Computed values

Q: What does LDA on r2SCAN+rVV10 geometries give for a wurtzite ZnO (11-20) slab model (space group P63mc, 10 cation layers, no substrate) (H2O coverage of 4 per 29 Å² on each side) (remark: not checked against measurements)?
A: The E_rel (refs. bulk P63mc WZ and free H2O, 0 K) is -286.5 meV per cation.